DFT (PBE) predicts that Zr2CoCu in Pm, #6 (remark: doubtful: it includes the strain energy of another functional's geometry) has a formation energy of -0.24 eV/atom.

DFT (PBE) predicts that Zr2Pb4C3Ge3 in P3m1 has a formation energy of 0.57 eV/atom.

DFT (PBE) predicts that LiZn in P4/mmm, #123 has a formation energy of -0.16 eV/atom.

MACE-MPA-0 (machine-learned potential) gives HfZrTi2O8 in P2, #3 a formation energy of -3.40 eV/atom.

DFT (PBEsol) predicts that SrTi3O6 in P4/mmm has a formation energy of -2.78 eV/atom.

rev-vdW-DF2 predicts that Sn2Si3Ge5 in R3m, #160 (remark: doubtful: it includes the strain energy of another functional's geometry) has a formation energy of 0.08 eV/atom.

SevenNet-l3i5 (machine-learned potential) gives HfZrSiN3 in P3m1 a formation energy of -1.09 eV/atom.

DFT (PBE) gives ZrSiC2 in P6_3mc, #186 a formation energy of -0.01 eV/atom.

DFT (r2SCAN) gives TiMo in C2/m, #12 a formation energy of 0.09 eV/atom.

SevenNet-l3i5 (machine-learned potential) predicts that CuAu3 in Pm-3m has a formation energy of -0.02 eV/atom. In experiments on CuAu3 (phase not stated), the formation enthalpy is -16.1 kJ/mol (298 K).

DFT (PBEsol) gives TaWTiN3 in P-62c, #190 a formation energy of -1.25 eV/atom.

SevenNet-0 (machine-learned potential) gives TaNb2C3 in C2/m, #12 (C2/m order with 39% unlike pairs) a formation energy of -0.47 eV/atom.

PET-OMat-S (machine-learned potential) predicts that MnPtNi6 in P4/mmm, #123 has a formation energy of -0.09 eV/atom.

DFT (LDA) gives SbNbTe4 in Cmmm, #65 a formation energy of 0.02 eV/atom.

PBE+U predicts that Na2MnZnF6 in P4/mmm, #123 has a formation energy of -2.80 eV/atom.

DFT (r2SCAN) gives Pb2AlTaO6 in P4/mmm a formation energy of -2.50 eV/atom.